When the neutral silver vacancy (V<sub>Ag</sub>) in Al<sub>8</sub>Ag<sub>4</sub>Y in C2/m, #12 (26-site supercell, all Δμ = 0 relative to the elemental phases) is calculated with r2SCAN, the defect formation energy is 0.3 eV.
When the neutral selenium vacancy (V<sub>Se</sub>) in WTa<sub>3</sub>S<sub>6</sub>Se<sub>2</sub> in Imm2, #44 (24-site supercell, all Δμ = 0 relative to the elemental phases) is calculated with HSE06+D3(BJ) (remark: doubtful: it includes the strain energy of another functional's geometry), the defect formation energy is 2.6 eV.
We ran HSE06 on a neutral Rb vacancy in Rb2MgMnF6 in P4/mmm (30-atom cell, from the pure elements) (remark: not the ground state; doubtful: it includes the strain energy of another functional's geometry) and found that its defect formation energy is 4.3 eV.
When a neutral As vacancy (4-fold site) in KMg2Cd2As3 in R-3m (32-atom cell, from the pure elements) is calculated with LDA, the defect formation energy is 2.1 eV.
We ran PBEsol on the neutral iridium vacancy (V<sub>Ir</sub>) in GaIr<sub>2</sub>Ca<sub>3</sub> in R-3c, #167 (24-site supercell, all Δμ = 0 relative to the elemental phases) and found that its defect formation energy is 1.1 eV.
We ran PBEsol on the neutral platinum vacancy (V<sub>Pt</sub>) (6-fold site) in Au<sub>2</sub>Pt<sub>7</sub>Sr<sub>3</sub> in C2/m, #12 (36-site supercell, all Δμ = 0 relative to the elemental phases) (remark: doubtful: it relaxed to a cell whose proportions differ from the given one's by over 8%) and found that its defect formation energy is 2.0 eV.
We ran PET-OMat-S (machine-learned potential) on neutral antisite iridium on the iron sublattice (Ir<sub>Fe</sub>) (next to 4 Fe and 4 Ir) in IrFe<sub>2</sub>Ti in F-43m, #216 (32-site supercell, all Δμ = 0 relative to the elemental phases) and found that its defect formation energy is 0.5 eV.
We ran SevenNet-l3i5 (machine-learned potential) on a neutral Sn interstitial in NbSnPtS6 in P3m1 (36-atom cell, from the pure elements) (remark: doubtful: it includes the strain energy of another functional's geometry) and found that its defect formation energy is 0.3 eV.
We ran PET-OMat-S (machine-learned potential) on neutral antisite tin on the silicon sublattice (Sn<sub>Si</sub>) (site 8 of 8) in Sn<sub>3</sub>GeSi<sub>8</sub> in P3m1, #156 (48-site supercell, all Δμ = 0 relative to the elemental phases) and found that its defect formation energy is 0.6 eV.
When a neutral Ga-on-P antisite in Ga4Al2PAs5 in R3 (48-atom cell, from the pure elements) is calculated with PET-OMat-S (machine-learned potential), the defect formation energy is 2.1 eV.
When the neutral hafnium vacancy (V<sub>Hf</sub>) (site 1 of 2) in SnHf<sub>3</sub>O<sub>8</sub> in C2/m, #12 (36-site supercell, all Δμ = 0 relative to the elemental phases) is calculated with r2SCAN, the defect formation energy is 18.6 eV.
We ran PET-OMat-S (machine-learned potential) on the neutral magnesium vacancy (V<sub>Mg</sub>) (site 5 of 5) in Mg<sub>15</sub>Sb in P-6m2, #187 (48-atom host supercell, Sb-rich regime) and found that its defect formation energy is 0.6 eV.
We ran PET-OMat-S (machine-learned potential) on neutral antisite germanium on the scandium sublattice (Ge<sub>Sc</sub>) in ScGe<sub>3</sub> in Cmcm, #63 (32-atom host supercell, Ge-rich regime) and found that its defect formation energy is 1.9 eV.
We ran BEEF-vdW on the neutral nitrogen vacancy (V<sub>N</sub>) (site 3 of 3) in Mo<sub>5</sub>WN<sub>3</sub> in P3m1, #156 (36-site supercell, all Δμ = 0 relative to the elemental phases) (remark: doubtful: it includes the strain energy of another functional's geometry) and found that its defect formation energy is 0.9 eV.
We ran r2SCAN on neutral antisite lanthanum on the gallium sublattice (La<sub>Ga</sub>) (5-fold site) in Ga<sub>3</sub>RhLa in I4mm, #107 (25-site supercell, all Δμ = 0 relative to the elemental phases) and found that its defect formation energy is 1.2 eV.
When neutral antisite phosphorus on the arsenic sublattice (P<sub>As</sub>) in Nb<sub>4</sub>AsP<sub>3</sub> in Pc, #7 (32-site supercell, all Δμ = 0 relative to the elemental phases) is calculated with PET-OMAD-S (machine-learned potential), the defect formation energy is -0.8 eV.
When neutral antisite selenium on the tellurium sublattice (Se<sub>Te</sub>) (next to 1 Cd and 5 Pb) in CdPb<sub>5</sub>Se<sub>3</sub>Te<sub>3</sub> in P1, #1 (24-site supercell, all Δμ = 0 relative to the elemental phases) is calculated with PET-OMat-S (machine-learned potential), the defect formation energy is -0.3 eV.
We ran PBEsol on the neutral yttrium vacancy (V<sub>Y</sub>) (site 2 of 3) in Y<sub>5</sub>LaAs<sub>6</sub> in C2/m, #12 (36-site supercell, all Δμ = 0 relative to the elemental phases) and found that its defect formation energy is 6.6 eV.
We ran HSE06 on neutral antisite ytterbium on the iridium sublattice (Yb<sub>Ir</sub>) in Ir<sub>2</sub>Yb in Fd-3m, #227 (24-atom host supercell, Ir-rich regime) (remark: doubtful: it includes the strain energy of another functional's geometry) and found that its defect formation energy is 2.9 eV.
We ran SevenNet-l3i5 (machine-learned potential) on a neutral Si vacancy (11-fold site) in Zr2Pt3Si4 in P21/c (36-atom cell, from the pure elements) and found that its defect formation energy is 0.8 eV.
We ran PBEsol on a neutral Br vacancy (site 1 of 2) in Cs2IrClBr5 in I4mm (36-atom cell, from the pure elements) and found that its defect formation energy is 1.5 eV.
When the neutral manganese vacancy (V<sub>Mn</sub>) in Ga<sub>3</sub>Ir<sub>4</sub>Mn in I4/mmm, #139 (32-site supercell, all Δμ = 0 relative to the elemental phases) is calculated with r2SCAN (remark: doubtful), the defect formation energy is 2.0 eV.
We ran TM on neutral antisite indium on the aluminum sublattice (In<sub>Al</sub>) in AlInSc in P-6m2, #187 (36-site supercell, all Δμ = 0 relative to the elemental phases) (remark: doubtful: it includes the strain energy of another functional's geometry) and found that its defect formation energy is 0.1 eV.
We ran MACE-MPA-0+D3(BJ) (machine-learned potential) on the neutral oxygen vacancy (V<sub>O</sub>) in BiScBa<sub>2</sub>O<sub>6</sub> in R-3, #148 (30-site supercell, all Δμ = 0 relative to the elemental phases) and found that its defect formation energy is 2.3 eV.
When the neutral silicon vacancy (Vac<sub>Si</sub>) in VSr<sub>3</sub>Si<sub>2</sub>O<sub>8</sub> in P-3m1, #164 (42-site supercell, all Δμ = 0 relative to the elemental phases) is calculated with BEEF-vdW (remark: doubtful: it includes the strain energy of another functional's geometry), the defect formation energy is 4.0 eV.
When neutral antisite gallium on the titanium sublattice (Ga<sub>Ti</sub>) in L21 GaFe<sub>2</sub>Ti (32-site supercell, all Δμ = 0 relative to the elemental phases) is calculated with r2SCAN+rVV10 (remark: doubtful), the defect formation energy is 0.6 eV.
We ran r2SCAN+D3(BJ) on the neutral yttrium vacancy (V<sub>Y</sub>) (site 1 of 2) in AlSc<sub>3</sub>Y<sub>2</sub>N<sub>6</sub> in Pm, #6 (24-site supercell, all Δμ = 0 relative to the elemental phases) and found that its defect formation energy is 9.2 eV.
We ran HSE06 on a neutral B interstitial in TaCuGe2 in P4/nmm (32-atom cell, from the pure elements) (remark: doubtful: it includes the strain energy of another functional's geometry) and found that its defect formation energy is 2.4 eV.
We ran r2SCAN+rVV10 on the neutral nickel vacancy (V<sub>Ni</sub>) in Cu<sub>2</sub>NiBa in R3m, #160 (32-site supercell, all Δμ = 0 relative to the elemental phases) and found that its defect formation energy is 0.6 eV.
We ran HSE06 on a neutral Sn vacancy (site 2 of 3) in SnGe in P21 (24-atom cell, Sn-rich) (remark: doubtful: it includes the strain energy of another functional's geometry) and found that its defect formation energy is 2.2 eV.
We ran LDA on a neutral Sb vacancy in Sc3Sb2S in P-3m1 (24-atom cell, from the pure elements) (remark: doubtful: it includes the strain energy of another functional's geometry) and found that its defect formation energy is 3.1 eV.
When a neutral Pd vacancy (site 1 of 4) in La3Pd8Cu in Cm (36-atom cell, from the pure elements) is calculated with MACE-MPA-0 (machine-learned potential), the defect formation energy is 1.3 eV.